crystal & symmetry & system & functional & remark & result \\
\hline
AlHI$_{2}$* → AlHI* + I* on Al/Ir-terminated IrAl(110) & - & - & harmonic transition-state theory on RPBE//rev-vdW-DF2 & the barrier may be too low, as DFT didn't follow the whole path & log10 of the reaction probability per incident gas molecule at 300 °C 0.0 \\
a free-standing (010) film of 4 cation layers cut from polar orthorhombic (Pca21) HfO2 & - & polar axis c, with 2 × (O replaced by 2 F) on each face per 26 Å² cell & r2SCAN+rVV10 & not checked against measurements; it may have no barrier to the lower form; only metastable & specific surface energy (mean of both faces, relative to the crystal and free HF and H2O at 0 K) -0.85 J/m²; E$_{form}$ referenced to monoclinic P21/c bulk and free molecular HF and H$_{2}$O at 0 K -303.7 meV per cation; E$_{sub}$ per substitution of 2 F for one O on the pristine slab, using HF and producing H$_{2}$O (negative when energetically favoured) -2.597 eV; relative energy (vs. this slab's lowest-energy structure found) 195 meV per cation; abs. face-to-face vacuum-level offset 2.31 eV; ionization energy shift with respect to the bare film (referenced to the bulk band edge, average of both faces) 1.09 eV \\
(101) surface of α-cristobalite SiO$_{2}$ with a single-silanol density of 4.9 nm⁻² & - & etch step (*O)3Si(OCH3) + H2O(g) → (*O)2Si(OCH3)(OH) + *OH (H2O breaking the Si-O back bond), 1.63 nm² supercell & transition-state theory on r2SCAN+rVV10 & this method missed its lab check on barriers & common logarithm of the rate in s⁻¹ per empty site for crossing the barrier from the gas at 1 Torr and 250 °C -8.8; common logarithm of the rate in s⁻¹ per empty site for crossing the barrier from the gas at 1 Torr and 600 °C -4.5; log10(k/s⁻¹) for barrier crossing from the adsorbed state at 25 °C -16.9; log10(k/s⁻¹) for barrier crossing from the adsorbed state at 250 °C -4.4; log10(k/s⁻¹) for barrier crossing from the adsorbed state at 600 °C 2.3 \\
e + RuI$_{2}$(CO)$_{3}$ → I + RuI(CO)$_{3}$+ + 2e (dissociative ionization, gas phase) & - & - & PBE0-D3(BJ)//ωB97X-D3(BJ) & not checked against measurements & thermochemical threshold E$_{th}$(0 K) 9.88 eV \\
clean (10-10) facet of AlN & - & etch step *AlBr + HBr(g) → *AlBr-Br + H (on 1 N) (HBr splitting its H-Br bond; once the site has reacted with 1 HBr), 0.93 nm² supercell & HSE06-D3(BJ)//r2SCAN+rVV10 & not checked against measurements; a barrierless path may exist & activation barrier (from an intermediate) 0.24 eV; saddle-point energy relative to the separated-reactant asymptote -0.83 eV \\
isolated slab with 5 metal-atom layers built from bulk non-polar Pbcn ZrO$_{2}$ in the (111) orientation & - & indices for (a, b, c) = (5.0, 5.6, 5.2) Å, 4 H$_{2}$O(ads) per 48 Å² on each side & PBEsol on r2SCAN+rVV10 geometries & the same calculation in r2SCAN+rVV10 missed its lab check; the Pbcn crystal isn't quite a minimum & specific surface energy (mean of both faces, relative to the crystal and free H2O at 0 K) -0.38 J/m²; binding energy per adsorbed H$_{2}$O relative to the pristine film (negative for favorable binding) -1.219 eV \\
pair of neutral Li and Hg atoms in vacuum & - & best candidate found for the electronic ground state & scalar-relativistic r2SCAN & - & highest occupied orbital eigenvalue ε$_{H}$ at 2.6 Å -3.07 eV \\
Cu & Fm-3m & cleavage through a sheet of Fe on Cu sites in the (111) plane, Fe areal density 4.52 nm⁻², i.e. 1 per 4 in-plane primitive cells, uncharged cell, interlayer spacing 2.06 Å at the cut & r²SCAN & - & energy per unit area to pull the two half-crystals rigidly apart by 2.2 Å 2.941 J/m²; rigid separation energy in the large-separation limit 3.228 J/m² \\
amorphous In-Ga-Zn oxide (In:Ga:Zn = 1:3:2) & - & metal with a share of the trapped electrons at interstitial H (charge -1; with two electrons trapped on metals) & LAK on r2SCAN geometries & such values missed their lab check; a learned potential made the glass; some sites include a lasting rearrangement of the glass; most sites are probably less stable than at charge +1 & largest magnitude of the ⁷¹Ga quadrupole coupling constant C_Q over 15 sites where the metal is Ga 32.3 MHz; 1σ dispersion of the absolute quadrupole coupling constant C_Q of gallium-71 over 15 sites occupied by gallium 6.3 MHz \\
Mo(110) with 3.6 Cl per nm² on its terrace & - & etch step *MoO2 + *Cl → MoO2Cl(g) (the Mo is an adatom, and takes Cl from the terrace), 1.12 nm² cell & rev-vdW-DF2//r2SCAN+rVV10 & not checked against measurements; a higher saddle may lie on the way & activation energy 0.58 eV; barrier for the reverse step, starting from the adsorbed products 0.18 eV \\
the reaction CH3N* → CH3* + N* on Ru/Si-terminated CsCl-type RuSi(110) & - & - & r2SCAN+rVV10//rev-vdW-DF2 & the same calculation in rev-vdW-DF2 missed its lab check & E$_{a}$ from the adsorbed reactant 1.97 eV \\
extra Al atom in methyl-doped organosilicate glass (SiCOH) at one CH3 to three Si & - & total charge 0, sample mean over the set of cells & DD-PBE0 on r2SCAN geometries & not checked against measurements; the glass is a bond-switching model; a lower path may be missing & migration barrier over 10 Å from the lowest-energy site 2.58 eV \\
CF2 adsorbed on bare θ-TaN(0001), ending in Ta & - & coverage 1.12 per nm², intact & r2SCAN+rVV10 & this method missed its lab check; the surface is metastable, as it has a lower form; at best metastable, as a reacted form is lower in r2SCAN+rVV10 & E$_{slab}$+ads − E$_{slab}$ − E$_{ads}$,free -3.39 eV \\
MoOCl adsorbed on Si-terminated tetragonal MoSi2(112) & - & - & optB88-vdW//rev-vdW-DF2 & the same calculation in rev-vdW-DF2 missed its lab check on binding energies & harmonic Gibbs free energy of adsorption at 10 Pa and 200 °C -4.11 eV; harmonic Gibbs free energy of adsorption at 10 Pa and 300 °C -3.81 eV; harmonic Gibbs free energy of adsorption at 10 Pa and 400 °C -3.52 eV \\
bare TiN(100) & - & adsorbed atomic F, coverage 0.86 per nm² & r2SCAN on r2SCAN+rVV10 geometries & - & work function of the adsorbate-covered surface 3.25 eV \\
BN & F-43m & As on B's site, charge +1, 1 unpaired electron, no free-carrier scattering, 1e20 defects/cm³ & r2SCAN + T-matrix and Boltzmann transport & this method missed its lab check on dopants that give free carriers; the defect's scattering is probably a little low; leaves out scattering by the defect's spin or reorientation & k$_{L}$ (T = 300 K, boundary scattering length 20 nm) 53.2 W/(m·K); k$_{L}$ (T = 300 K, boundary scattering length 100 nm) 119 W/(m·K); k$_{L}$ (T = 300 K, boundary scattering length 1000 nm) 193 W/(m·K) \\
CH$_{2}$CHC on the (10-11) surface of ruthenium & - & - & rev-vdW-DF2 & - & net QTAIM charge on the adsorbate -0.73 e; ΔWF on adsorption, 0.93 nm² per adsorbate -0.51 eV; highest harmonic wavenumber of the adsorbate 3022 1/cm \\
pair of neutral Be and Cd atoms in vacuum & - & lowest electronic state found, relative to the separated-atom limit & scalar-relativistic MP2 & not checked against measurements & E$_{int}$ at R = 1 Å 38.96 eV; E$_{int}$ at R = 1.1 Å 26.13 eV; E$_{int}$ at R = 1.2 Å 18.03 eV; E$_{int}$ at R = 1.3 Å 12.69 eV; E$_{int}$ at R = 1.4 Å 9.067 eV; E$_{int}$ at R = 1.5 Å 6.566 eV \\
4H-SiC & - & V$_{C}$-V$_{C}$, kk configuration on C sites, total magnetic moment 1 μ_B for q = -1 and 0 μ_B for q = -2 & DD-r2SCAN & such values missed their lab check & reorganisation energy λ for q = -1, starting at the q = -2 equilibrium geometry 0.48 eV; HR factor, q = -1, starting at the q = -2 geometry 15; effective harmonic phonon energy of the q = -1 potential energy curve in the -1/-2 configuration coordinate diagram 27 meV; reorganisation energy λ for q = -2, starting at the q = -1 equilibrium geometry 0.42 eV; HR factor, q = -2, starting at the q = -1 geometry 10; effective harmonic phonon energy of the q = -2 potential energy curve in the -1/-2 configuration coordinate diagram 34 meV \\
F_O in low-density a-InGaZnO$_{4}$ (5.24 g/cm³) & - & on a host O site, original nearest neighbours Ga (1.86 Å), Ga (1.90 Å), Zn (2.03 Å) and Zn (2.27 Å) & HSE06 & a learned potential made the glass; not checked against measurements; one site in one model & O vacancy filling energy relative to ½F$_{2}$ (q = 0 empty, q = +1 filled, E$_{F}$ at the CBM, negative if exothermic) -4.26 eV; O vacancy filling energy relative to ½F$_{2}$ (q = +2 empty, q = +1 filled, E$_{F}$ at the CBM, negative if exothermic) -3.86 eV \\
clean Co(0001) surface & - & HfCl4 adsorbed on a full inhibitor layer of (dimethylamino)trimethylsilane (bound by SiMe3(NMe2) → SiC5H14N* + ½ H2; 2.0 per nm²), less one molecule per cell,, 1.47 nm² surface unit cell & transition-state theory on rev-vdW-DF2//r2SCAN+rVV10 & not checked against measurements; with estimated vibrations & Arrhenius activation energy for molecular desorption (250 °C) 2.20 eV; 150 °C rate constant for desorption as the intact molecule, as log10(k/s⁻¹) -8.7; 250 °C rate constant for desorption as the intact molecule, as log10(k/s⁻¹) -3.7; 350 °C rate constant for desorption as the intact molecule, as log10(k/s⁻¹) -0.3 \\
monoclinic P21/c ZrO$_{2}$ with 6.25% cation-site Gd doping and 1.56% of O sites vacant for charge compensation & - & in-plane lattice fixed to the polar phase's (001) plane at -3% biaxial strain, most stable orientation of this phase, one Zr$_{30}$Gd$_{2}$O$_{63}$ special quasirandom structure & LDA & not checked against measurements; the monoclinic phase is strongly distorted & pseudocubic short-axis length 4.891 Å; intermediate-length cell edge in the pseudocubic setting 5.059 Å; long-axis lattice parameter of the pseudocubic cell 5.415 Å \\
aqueous oxidation of the Si-Si bond of Si(SiH3)(OH)2-SiH3 (a cluster model of silicon) by peracetic acid with HF & - & 3 additional explicit water molecules, 1 M preassociated etchant, stepwise oxidation & PBE0-D3(BJ)/SMD//B3LYP-D4 & this method missed its lab check & Δ‡G at 25 °C (greatest increase from the reactants or any preceding local minimum) 65.7 kJ/mol; log10(k$_{Eyring}$/s⁻¹) per bond at 25 °C with 1 mol/L pre-associated etchant 1.3 \\
gas-phase reaction Ge(NEtMe)2 → Ge(NHMe)(NEtMe) + C2H4 & - & - & CCSD(T)//PBE0-D3(BJ) & not checked against measurements & enthalpy change of the reaction at 298 K 67.1 kJ/mol \\
bare Si$_{0.5}$Ge$_{0.5}$(100)-p(2×2) with asymmetric dimers & - & one impact of a neutral 25 eV Ar atom, normally incident, aimed 0.80 Å from a top-layer Ge atom and 1.81 Å from one 1.5 Å deep, substrate temperature 0 K, depths relative to the highest substrate atom, negative above it & r2SCAN molecular dynamics & one trajectory, not a mean & projectile kinetic energy at 35.9 fs 8.54 eV; projectile kinetic energy at 45.7 fs 9.63 eV; projectile kinetic energy at 74.6 fs 7.64 eV; projectile kinetic energy at 116 fs 4.42 eV; projectile kinetic energy at 143.8 fs 4.63 eV; projectile kinetic energy at 184.7 fs 4.76 eV \\
pair of neutral Cl and Au atoms in vacuum & - & lowest electronic state found, head-on collision, vs. center-of-mass energy & scalar-relativistic r2SCAN & not checked against measurements & apsis of the collision at 1000 eV 0.609 Å; apsis of the collision at 3000 eV 0.428 Å \\
Ge(100)-(2×1), with one H on each dimer atom & - & etch step (*Ge)2(*GeH)GeF + HF(g) + NH3(g) → (*Ge)(*GeH)GeF2 + *GeH + NH3(g) (HF breaking the Ge-Ge back bond, with NH3 as the proton's relay), 1.28 nm² cell & RPBE//r2SCAN+rVV10 & r2SCAN+rVV10 missed its lab check on barriers; a higher saddle may lie on the way; the saddle covers only a later part of the step & activation energy from the adsorbed state 1.51 eV; saddle-point energy relative to the separated-reactant asymptote 1.14 eV \\
a shorted capacitor of wurtzite AlN (0001) between Mo(110) electrodes & - & 10 cation planes thick, bcc Mo strained to fit the film, abrupt single-domain model & LDA on r2SCAN+rVV10 geometries & the same calculation in HSE06 missed its lab check & φ$_{Bn}$ at the interface where P points from the electrode into the film 1.95 eV; electron barrier height for polarization directed toward the interface 2.54 eV; hole Schottky barrier height with polarization pointing away from the interface 2.38 eV; E$_{F}$ − E$_{V}$ at the interface that the polarisation points towards 1.80 eV \\
amorphous oxide of In and Zn in the atomic ratio 1:3 & - & In atom (neighbours O at 2.17, 2.23, 2.23, 2.25, 2.28 and 2.31 Å; nearest metal Zn at 2.89 Å; 4.71 Å from the defect) at an O vacancy (charge +1; the missing O was bonded to 1 In and 3 Zn; nearest metals In at 1.9 Å, Zn at 2.2 Å, Zn at 2.5 Å, Zn at 2.5 Å and In at 3.3 Å) & LAK on r2SCAN geometries & not checked against measurements; a learned potential made the glass; it may ionize in a larger cell; the isotropic part lacks core polarization; this form is never the stable one in HSE06 & isotropic part of the ¹¹⁵In hyperfine tensor 225 MHz; A$_{min}$(¹¹⁵In) (hyperfine principal value of smallest magnitude) 224 MHz; intermediate-magnitude principal value of the ¹¹⁵In hyperfine tensor 224 MHz; largest-magnitude eigenvalue of the In-115 hyperfine matrix 227 MHz \\
gas-phase dissociative ionization e⁻ + TiCp2Cl2 → TiCpCl2 + Cp⁺ + 2 e⁻ & - & - & ωB97M-V//ωB97X-D3(BJ) & not checked against measurements & thermochemical threshold E$_{th}$(0 K) 10.47 eV \\
polar orthorhombic (Pca21) HfO$_{2}$ with In on 6.25% of the cation sites and Ta on 6.25% of the cation sites & - & mechanically free, single Hf$_{28}$In$_{2}$Ta$_{2}$O$_{64}$ SQS, monodomain, long axis as 1, polarization as 3, sign of P taken from the fluorite reference & LDA & not checked against measurements & piezoelectric coefficient e$_{33}$ -1.48 C/m2; piezoelectric coefficient e$_{31}$ -1.48 C/m2; piezoelectric coefficient e$_{32}$ -1.34 C/m2; piezoelectric coefficient e$_{15}$ -0.18 C/m2; piezoelectric coefficient e$_{24}$ 0.70 C/m2 \\
the reaction CH3N(CH3)CH2CHN(CH3)CH3* → CH3N(CH3)CH2CN(CH3)CH3* + H* on Ni(111) & - & - & harmonic transition-state theory on optB88-vdW//rev-vdW-DF2 & the same calculation in rev-vdW-DF2 missed its lab check on barriers & 200 °C forward rate constant, log10(k/s⁻¹) 8.3; 300 °C forward rate constant, log10(k/s⁻¹) 9.2; 400 °C forward rate constant, log10(k/s⁻¹) 9.9; log10 of the site-normalized backward rate constant in s⁻¹ at unit coverages, 300 °C 6.5 \\